formula; symmetry; system; functional; remark; result
Nb3ReS4Se4; P3m1; +2% biaxial strain in the (0001) plane; PBE+D3(BJ); doubtful; near-Fermi-level density of states (DOS, window half-width ≈ 0.4 eV) 0.660 states/eV per atom
SRO (SrRuO3); C2/m; -2% biaxial strain in the (100) plane; GGA-PBE; -; "near-Fermi-level density of states (DOS, window half-width ≈ 0.4 eV) 0.611 states/eV per atom; strain energy per atom 2.030 meV atom⁻¹; ⟨σ∥⟩ (tension positive) -1.573 GPa"
luberoite (Pt5Se4); -; -; GFN1-xTB (tight binding); -; near-Fermi-level density of states (DOS, window half-width ≈ 0.4 eV) 0.434 states/eV per atom
TaNbC2; Cm; -1.5% uniaxial strain along [100]; GGA-PBE; -; "near-Fermi-level density of states (DOS, window half-width ≈ 0.4 eV) 0.334 states/eV per atom; strain energy per atom 3.682 meV atom⁻¹; uniaxial stress σ (positive in tension) -6.955 GPa"
Si3P4; I-43d; -; r2SCAN+D3(BJ); doubtful; near-Fermi-level density of states (DOS, window half-width ≈ 0.4 eV) 0.202 states/eV per atom
HfZr3Si8; Amm2; -; r²SCAN; -; near-Fermi-level density of states (DOS, window half-width ≈ 0.4 eV) 0.223 states/eV per atom
BiNbTe4; P21/m; -; GGA-PBEsol; -; near-Fermi-level density of states (DOS, window half-width ≈ 0.4 eV) 0.595 states/eV per atom
Hf2Zr5CN6; Cm; -; r²SCAN; -; near-Fermi-level density of states (DOS, window half-width ≈ 0.4 eV) 0.282 states/eV per atom
TiTaMoAl9; Fmm2; -; revTPSS; -; near-Fermi-level density of states (DOS, window half-width ≈ 0.4 eV) 0.243 states/eV per atom
RbOs2Se6; Fd-3m; -; GGA-PBE; -; near-Fermi-level density of states (DOS, window half-width ≈ 0.4 eV) 1.007 states/eV per atom
pyrite-type osmium diselenide; -; -3.6% biaxial strain in the (001) plane; GGA-PBEsol; -; "near-Fermi-level density of states (DOS, window half-width ≈ 0.4 eV) 0.079 states/eV per atom; ⟨σ∥⟩ (tension positive) -17.99 GPa"
Hf2TaC3; C2/m; C2/m order with 50% unlike pairs; optB88-vdW; -; near-Fermi-level density of states (DOS, window half-width ≈ 0.4 eV) 0.220 states/eV per atom
Sn2Ge7C3; P3m1; -; r2SCAN+rVV10; -; near-Fermi-level density of states (DOS, window half-width ≈ 0.4 eV) 0.243 states/eV per atom
Li4TaIr3O8; R-3m; on the lattice of Li4TaCo3O8; GGA-PBEsol; doubtful; near-Fermi-level density of states (DOS, window half-width ≈ 0.4 eV) 0.475 states/eV per atom
Hf3Nb3Al2C4; P3m1; at 4 GPa; r²SCAN; -; near-Fermi-level density of states (DOS, window half-width ≈ 0.4 eV) 0.299 states/eV per atom
MnFePtNi9; P4mm; +4.5% shear strain between [001] and [110]; GGA-PBEsol; -; "near-Fermi-level density of states (DOS, window half-width ≈ 0.4 eV) 1.143 states/eV per atom; spin polarization ratio near the Fermi energy -33.84 %; maximum site-projected spin moment 3.196 μ_B; strain energy per atom 10.00 meV atom⁻¹; shear component of the stress tensor 6.389 GPa"
ZrTa2Nb3N6; C2/m; at 4 GPa; GGA-PBEsol; -; near-Fermi-level density of states (DOS, window half-width ≈ 0.4 eV) 0.399 states/eV per atom
TaW3Se8; Pmm2; +3% biaxial strain in the (010) plane, other dimensions held; GGA-PBEsol; doubtful; near-Fermi-level density of states (DOS, window half-width ≈ 0.4 eV) 0.249 states/eV per atom
TaNb2N3; P21/m; +1% uniaxial strain along [001]; GGA-PBE; -; near-Fermi-level density of states (DOS, window half-width ≈ 0.4 eV) 0.414 states/eV per atom
Sc2Ge3Te6; R3m; +2% biaxial strain in the (0001) plane, other dimensions held; LDA; -; "near-Fermi-level density of states (DOS, window half-width ≈ 0.4 eV) 0.254 states/eV per atom; strain energy per atom 7.213 meV atom⁻¹; ⟨σ∥⟩ (tension positive) 2.062 GPa"
MoSiC2; P3m1; at 8 GPa; GGA-PBEsol; -; near-Fermi-level density of states (DOS, window half-width ≈ 0.4 eV) 0.384 states/eV per atom
TiTaNbC3; P-3m1; at 8 GPa; GGA-PBEsol; -; near-Fermi-level density of states (DOS, window half-width ≈ 0.4 eV) 0.307 states/eV per atom
Zr10AlGaSn6; P-31m; -; LAK; -; near-Fermi-level density of states (DOS, window half-width ≈ 0.4 eV) 0.556 states/eV per atom
AlB5N3P3; P3m1; -; LDA; -; near-Fermi-level density of states (DOS, window half-width ≈ 0.4 eV) 0.268 states/eV per atom